crystal	theory	remark	result
P_S + V_S pair on opposite faces of a free-standing 2H-WS2 monolayer	rev-vdW-DF2	not checked against measurements	formation energy when neutral (from black P and α-S) 4.96 eV
(CH3)_S in free-standing monolayer 2H-MoS2	DFT-HSE06	the same atoms are lower as another defect; not checked against measurements	formation energy when neutral (from graphite, H2 gas and α-S) 3.00 eV
N2 on Se's site in free-standing monolayer 2H-WSe2	rev-vdW-DF2	the same atoms are lower as another defect; not checked against measurements	formation energy of the neutral defect relative to gas-phase N2 and solid Se 2.99 eV
Ti substituting for Mo adjacent to V_Te in free-standing monolayer 2H-MoTe2	DFT-HSE06	a lower bound, as the guest's own compounds aren't counted; not checked against measurements	E^f[D^0] at the Mo-rich limit, with hcp Ti as the Ti reservoir 1.18 eV; E^f[D^0] at the Te-rich limit, with hcp Ti as the Ti reservoir 0.68 eV
O_Se defect in a free-standing 2H-MoSe2 monolayer	rev-vdW-DF2	not checked against measurements	formation energy of the neutral defect relative to gas-phase O2 and solid Se -1.64 eV
Ta substituting for Hf in free-standing monolayer 1T-HfS2	rev-vdW-DF2	not checked against measurements	formation energy when neutral (from bcc Ta and hcp Hf) 2.16 eV